{"compound": "the reaction Mo(OH)Cl4* → MoCl4* + OH* on Si-terminated tetragonal MoSi2(112)", "method": "harmonic transition-state theory on r2SCAN+rVV10//rev-vdW-DF2", "remark": "the same calculation in rev-vdW-DF2 missed its lab check on barriers; no saddle was found on the path; further bonds break past the saddle", "log10 of the reverse rate constant in s⁻¹ at 300 °C, per site at unit coverages": 8.9}
{"compound": "bond-breaking step SiH4* → SiH3* + H* on chlorine-precovered molybdenum (110), 5.3 Cl nm⁻²", "system": "lateral cell area: 1.12 nm²", "method": "harmonic transition-state theory on RPBE//rev-vdW-DF2", "remark": "the layer rearranges into a higher form than its reference, and a lower one may exist", "log10 of the reverse rate constant in s⁻¹ at 300 °C, per site at unit coverages": 7.7, "log10 of the unblocked reaction probability per gas-surface encounter at 300 °C (no blocking by the layer)": 0.0}
{"compound": "surface step BH3* + Cl* → BH2* + HCl* on an Rh(111) slab carrying 4.0 preadsorbed Cl atoms per nm²", "system": "lateral cell area: 1.01 nm²", "method": "harmonic transition-state theory on RPBE//rev-vdW-DF2", "remark": "an adsorbed state may be short-lived; only an estimate, as no saddle converged", "log10 of the reverse rate constant in s⁻¹ at 300 °C, per site at unit coverages": 12.3}
{"compound": "surface reaction SiH2Cl2* → SiHCl2* + H* on the silicon-terminated (111) face of C54-phase TiSi2 at an initial N(CH3)2 coverage of 3.7 per nm²", "system": "lateral cell area: 1.36 nm²", "method": "harmonic transition-state theory on rev-vdW-DF2", "remark": "this method missed its lab check on clean surfaces' barriers; the layer rearranges into a higher form than its reference, and a lower one may exist", "log10 of the reverse rate constant in s⁻¹ at 300 °C, per site at unit coverages": 6.0, "log10 of the unblocked reaction probability per gas-surface encounter at 300 °C (no blocking by the layer)": -4.1}